Sc2O3 (#12), with the lattice vectors of Ga2O3 | HSE06+BSE (remark: doubtful: a control may not isolate what it is meant to, or may not be quite as described) | binding energy of the lowest direct exciton: 0.465 eV | refractive index at 589 nm with excitons: 2.116 [lab value: unstrained Sc2O3 (Ia-3): refractive index = 1.994 (at 589 nm)]
wurtzite BeO (P63mc), +1.2% uniaxial strain along [1-100] | HSE06+BSE | binding energy of the lowest direct exciton: 0.656 eV | energy of the lowest bright exciton: 8.774 eV | refractive index at 589 nm with excitons: 1.792 [lab value: unstrained BeO (wurtzite, P63mc): exciton binding energy = 175 meV, refractive index = 1.73 (at 589 nm, 293 K)]
CsAsF4 (#5) | HSE06+BSE | binding energy of the lowest direct exciton: 2.176 eV | energy of the lowest bright exciton: 4.037 eV | refractive index at 589 nm with excitons: 1.615
LiBaSF (#129) | HSE06+BSE | binding energy of the lowest direct exciton: 0.589 eV | refractive index at 589 nm with excitons: 2.141
HfZr2O6 (#162) | HSE06+BSE | binding energy of the lowest direct exciton: 0.602 eV | energy of the lowest bright exciton: 4.648 eV | refractive index at 589 nm with excitons: 2.199
BaSbAsO6 (#149), pressure: 4 GPa | HSE06+BSE | binding energy of the lowest direct exciton: 0.662 eV | refractive index at 589 nm with excitons: 1.920
tetragonal BaO2 | HSE06+BSE | binding energy of the lowest direct exciton: 0.747 eV | refractive index at 589 nm with excitons: 1.922 [lab value: refractive index = 1.85 (at 589 nm, greatest principal value)]
CaSnCl4 (#12) | HSE06+BSE | binding energy of the lowest direct exciton: 0.637 eV | energy of the lowest bright exciton: 3.323 eV | refractive index at 589 nm with excitons: 2.159
SiSSe (#12), -4.5% equibiaxial strain in (001) | HSE06+BSE | binding energy of the lowest direct exciton: 0.795 eV | refractive index at 589 nm with excitons: 2.328
Cs2AlH5 (P4/mmm) | HSE06+BSE | binding energy of the lowest direct exciton: 0.912 eV | refractive index at 589 nm with excitons: 2.016
Rb2AuI (#225), with the lattice vectors of Cs2AuI | HSE06+BSE | binding energy of the lowest direct exciton: 0.898 eV | energy of the lowest bright exciton: 2.327 eV
Rb2CdZnF6 (#225) | HSE06+BSE | binding energy of the lowest direct exciton: 0.944 eV | refractive index at 589 nm with excitons: 1.591
LiSbF6 (#225) | HSE06+BSE | binding energy of the lowest direct exciton: 3.495 eV | energy of the lowest bright exciton: 5.070 eV | refractive index at 589 nm with excitons: 1.443
NaLiTeO4 (#82), ε_[110] = +2.4%, uniaxial | G0W0+BSE | binding energy of the lowest direct exciton: 2.673 eV | energy of the lowest bright exciton: 5.371 eV | refractive index at 589 nm with excitons: 1.584
ZrTiHf2O8 (#21), with the lattice vectors of ZrTiGe2O8 | HSE06+BSE | binding energy of the lowest direct exciton: 0.703 eV | refractive index at 589 nm with excitons: 2.123
LuAlBr2Cl4 (P1) | HSE06+BSE (remark: doubtful) | binding energy of the lowest direct exciton: 1.208 eV | energy of the lowest bright exciton: 4.559 eV | refractive index at 589 nm with excitons: 1.938